NbW2S3Te3 in Cm, As substituting for S (site 2 of 3), 1 in 9 by rVV10 -> electronic DOS in a window of about ±0.4 eV centered on the Fermi energy 0.364 states/eV per atom